Computed values

Q: What does r2SCAN+rVV10 give for Na6MgTi3Si2O8(PO4)4 (P1, triclinic)?
A: The average volume per atom is 11.9 A^3/atom.

Task: estimate the r²SCAN result for Cs8Mg4CrO4(SeO4)7·24H2O (P1, triclinic).
Answer: crystal density 2.94 g/cm³, decomposition energy (negative if stable) -2 meV atom⁻¹ and E_coh per atom 3.78 eV/atom

Q: What does r²SCAN give for the (11-20) facet of Cs2SeS (P31m, trigonal)?
A: The surface formation energy is 0.19 J/m².

Q: What does GGA-PBEsol give for the hafnium ruthenium germanide HfRuGe2 (Pbam, orthorhombic)?
A: The crystal density is 11.12 g/cm³, the decomposition energy (negative if stable) is 2 meV atom⁻¹ and the DOS at the Fermi level is 0.41 per eV per atom.

Task: estimate the LDA result for Cu5Au6 intermetallic (Immm, orthorhombic).
Answer: bulk modulus B 169 GPa

Q: What does r²SCAN give for LiMg14AlO16 (Pmmm)?
A: The average volume per atom is 9.2 A^3/atom.

Q: What does r²SCAN give for the rubidium palladium silicide Rb6PdSi2 (R-3m, rhombohedral)?
A: The average volume per atom is 40.1 A^3/atom.

Task: estimate the r²SCAN result for Zr3SbN (Cmcm).
Answer: crystal density 7.46 g/cm³, decomposition energy (negative if stable) 5 meV atom⁻¹, E_coh per atom 6.10 eV/atom and DOS at the Fermi level 0.40 per eV per atom